DFT results

At the LDA level, Hg3Zn3Se3STe2 (Cm) (remark: doubtful: it includes the strain energy of another functional's geometry) shows an excess enthalpy over a mechanical mixture of Cm Hg3Zn3Se4Te2 and Cm Hg3Zn3S4Te2 of -3.599 meV per atom.

At the LDA level, Hg3Zn3SeS3Te2 (#8) (remark: doubtful: it includes the strain energy of another functional's geometry) shows an excess enthalpy over a mechanical mixture of Cm Hg3Zn3Se4Te2 and Cm Hg3Zn3S4Te2 of 0.051 meV per atom.